Crystal  Case  Method  Remark  Result
cubic AlSb (110) with an orthorhombic La3TaO7 (001) overlayer  -  r²SCAN+rVV10  -  work of separation 0.93 J/m²; shortest distance across 1.78 Å; interface dipole -1.48 eV
a-Pr0.7Al0.3O1.5/4H-SiC  -  dielectric-dependent PBE0  a learned potential made the glass; 4f levels left out  calculated insulator gap 5.345 eV
Cu (001) coating on LaB6 (111)  -  r²SCAN+rVV10  -  work of separation 2.29 J/m²; work of adhesion (at most twice the metal's surface energy) 2.29 J/m²; contact angle 82 degrees; spacing 1.62 Å
orthorhombic SrCaGe (001) with a tetragonal Ni2B (211) overlayer  -  r²SCAN+rVV10  -  shortest distance across 2.25 Å; interface dipole 2.74 eV
I41/a SrAu2O4(110) on P63/mmc BN(0001)  -  r²SCAN+rVV10 with HSE06 band edges  -  valence offset (film less substrate) 0.10 eV; conduction offset (film less substrate) -2.29 eV
CuZn(110) on BaO-ended BaSnO3(001) (cubic perovskite structure)  -  r²SCAN+rVV10  this method failed a lab check: a work of adhesion's change between two substrates  work of separation 0.75 J/m²; work of adhesion (at most twice the metal's surface energy) 0.75 J/m²; contact angle 122 degrees
rhombohedral NaErS2 (10-14) with a tetragonal YSi2 (001) overlayer  -  r²SCAN+rVV10  -  shortest distance across 2.73 Å; interface dipole 1.02 eV
Cu2As4S3Cl2 in bilayer form  -  r²SCAN+rVV10  -  work of separation 0.386 J/m²; shear stiffness 19.2 GPa/nm; gap between the layers' outermost nuclei 1.089 Å
interface of AlGaAs (Al fraction 0.9375) with SiGe (Ge fraction 0.96875) grown on GaAs(110)  -  HSE06+SOC  this method failed a lab check: barrier for electrons  electron barrier from the first layer into the second -0.050 eV
cubic TaN (100) on a hexagonal LaSeF (0001) substrate  -  r²SCAN+rVV10 with HSE06 band edges  this method failed a lab check: a barrier's change between two metals on one substrate  electron barrier -0.18 eV; hole barrier 2.62 eV
chalcopyrite CuAlTe2 (103) covered by tetragonal AgAlSe2 (103), fit 3  -  HSE  not checked against measurements  valence offset (film less substrate) -1.03 eV; conduction offset (film less substrate) -0.83 eV
CoSi2(110)/Si(110) interface with Al substituted for Si  areal density 1.59 × 10¹⁴ cm⁻²  r²SCAN  an idealized interface; this method failed its lab check  electron barrier 0.35 eV; hole barrier 0.43 eV
palmierite-type Ba3V2O8 (0001) with an orthorhombic LaYO3 (110) overlayer  -  r²SCAN+rVV10  -  work of separation 1.23 J/m²; shortest distance across 2.48 Å; interface dipole 1.43 eV
Ag (001) coating on B-terminated VB2 (0001)  -  r²SCAN+rVV10  -  work of separation 2.41 J/m²; work of adhesion (at most twice the metal's surface energy) 2.41 J/m²; contact angle 31 degrees; spacing 2.17 Å
P-3m1 Co2AlSi2(01-11) on R-3 Mo3Te4(11-20)  -  r²SCAN+rVV10  -  work of separation 0.82 J/m²; shortest distance across 2.38 Å; contact potential -0.35 eV
fcc Rh (100) with an orthorhombic SrZrO3 (010) overlayer  -  r²SCAN+rVV10  it rests on a soft mode; an idealized interface; this method failed its lab check  inverse interface capacitance with relaxed ions 0.3 m²/F; added equivalent oxide thickness with relaxed ions 0.1 Å
AuIn2 (111)–single-layer ZrSe2 interface  -  r²SCAN+rVV10  -  unrelaxed work of separation 0.553 J/m²; spacing 2.619 Å; work function of the contact 4.185 eV; change of vacuum level on adding the sheet 0.912 eV
fluorite-type NiSi2 (110) on a C-type Lu2O3 (110) substrate  -  r²SCAN+rVV10 with HSE06 band edges  this method failed a lab check: a barrier's change between two metals on one substrate  electron barrier 1.90 eV; hole barrier 3.81 eV
CoAl–GaN (000-1) interface  -  r²SCAN with HSE06 band edges  this method failed its lab check  electron barrier 0.23 eV; hole barrier 2.92 eV
P6/mmm TiB2(10-11) on R-3c Ga2O3(0001)  -  r²SCAN+rVV10 with HSE06 band edges  this method failed a lab check: a barrier's change between two metals on one substrate  electron barrier 1.22 eV; hole barrier 3.42 eV
V3Pt–ZnS (110) interface  -  r²SCAN  -  interface energy 0.65 J/m²
Fe (110)–single-layer h-BN interface  -  r²SCAN+rVV10  -  unrelaxed work of separation 1.210 J/m²; spacing 2.156 Å; work function of the contact 5.020 eV; change of vacuum level on adding the sheet -1.391 eV
rhombohedral Ge4As2Te7 (0001) with a TiSi2 (010) [Cmcm] overlayer  -  r²SCAN+rVV10  -  shortest distance across 2.68 Å; interface dipole -0.61 eV
orthorhombic In4Se3 (010) with a tetragonal BaNb4O6 (001) overlayer  -  r²SCAN+rVV10  -  shortest distance across 2.39 Å; interface dipole -3.35 eV